First-principles data

- alpha-cristobalite SiO<sub>2</sub> (101) surface, single silanol coverage 4.9 /nm², reaction O-InMe2* + H2O + H2O → O-InMe(OH)* + CH4 + H2O (co-reactant's ligand exchange; following O-H* + InMe3 → O-InMe2* + CH4; the grafted In is bonded to one O and one OH of the surface), surface supercell of 1.63 nm²: transition-state theory on HSE06-D3(BJ)//r2SCAN+rVV10 (remark: r2SCAN+rVV10 missed its lab check on barriers) log10(k/s⁻¹) from the adsorbed state at 100 °C -1.4, log10(k/s⁻¹) from the adsorbed state at 200 °C 1.7, log10(k/s⁻¹) from the adsorbed state at 300 °C 3.6, log10(k/s⁻¹) from the adsorbed state at 400 °C 5.0
- amorphous Si<sub>3</sub>N<sub>4</sub> surface with 4.3 F/nm² and 4.3 NH/nm², etch step (*N)3SiF + HF(g) + H2O(g) → (*N)2SiF2 + *NH + H2O(g) (HF breaking the Si-N back bond, with H2O as the proton's relay), at the silicon atom that originally has one 1.58 Å Si-F bond and 1.73, 1.77 and 1.80 Å Si-N bonds, losing the 1.77 Å bond, 1.16 nm² per cell: transition-state theory on r2SCAN+rVV10 (remark: this method missed its lab check on barriers; its edge-sharing tetrahedra may be unusually reactive; one patch of a glass that a learned potential made; one site of one small amorphous model; the surface is metastable, as it has a lower form) log10(k/s⁻¹) for barrier crossing from the adsorbed state at 25 °C -6.8, log10(k/s⁻¹) for barrier crossing from the adsorbed state at 250 °C 0.9, log10(k/s⁻¹) for barrier crossing from the adsorbed state at 600 °C 5.1
- otherwise H-covered Si(001)-2×1, reaction Si2H6(g) → SiH3* + SiH3* (dissociative adsorption; SiH3 goes to the Si atom and SiH3 to the Ge atom) at the two atoms of one dimer (bare Si and bare Ge), 2.36 nm² cell: transition-state theory on ωB97M-V//r2SCAN+rVV10 (remark: r2SCAN+rVV10 missed its lab check on barriers) log10(k/s⁻¹) from the adsorbed state at 800 °C 8.8, log10(k/s⁻¹) from the adsorbed state at 1000 °C 9.3
- H-covered Si(110), reaction GeCl2(g) + H* → GeHCl2* (insertion in a surface bond) at a surface Si atom, surface supercell of 1.25 nm²: transition-state theory on ωB97M-V//r2SCAN+rVV10 with a CCSD(T) cluster correction (remark: not checked against measurements) log10(k/s⁻¹) from the adsorbed state at 800 °C 6.1, log10(k/s⁻¹) from the adsorbed state at 1000 °C 7.1